At the B2GP-PLYP-D3(BJ)//ωB97X-D3(BJ) level, the reaction GeH(NH2)(g) + e⁻ → Ge(NH2)⁺(g) + H(g) + 2e⁻ (remark: not checked against measurements) shows a thermodynamic threshold (T = 0 K) of 9.66 eV.
According to B2GP-PLYP-D3(BJ)//ωB97X-D3(BJ), the gas-phase ion-pair dissociation e⁻ + PHBr → PH⁺ + Br⁻ + e⁻ (remark: not checked against measurements) has a thermodynamic threshold (T = 0 K) of 9.50 eV.
According to B2GP-PLYP-D3(BJ)//ωB97X-D3(BJ), the gas-phase ion-pair dissociation e⁻ + ZrH2Cl2 → ZrH2Cl⁺ + Cl⁻ + e⁻ (remark: not checked against measurements) has a thermodynamic threshold (T = 0 K) of 9.22 eV.
According to B2GP-PLYP-D3(BJ)//ωB97X-D3(BJ), the ionizing electron–molecule collision e + In(AsH3) → AsH3 + In⁺ + 2e in the gas phase (remark: not checked against measurements) has a thermodynamic threshold (T = 0 K) of 5.85 eV.